First-principles data

* α-GaN, manganese–vacancy complex (Mn_{Ga}–Va_{N}), charge +1, spin 2, about Cs symmetry, nucleus: Ga with 4 N at 1.94 to 1.98 Å, 3.19 Å from the atom with the most spin, mean of 2 alike: r2SCAN on HSE06 geometries (remark: the isotropic part lacks core polarization; in a test radical the isotropic part was over 25% off the all-electron value) A_iso(⁶⁹Ga) 20.0 MHz, ⁶⁹Ga anisotropic hyperfine parameter b (A∥ = a + 2b) 1.30 MHz